First-principles data

MgCu2SiSSe3 (P1), P1 configuration, 67% heteroatomic pairs
functional: r2SCAN+D4
energy per atom referenced to the Cm-ordered phase with 67% unlike pairs: 10.21 meV/atom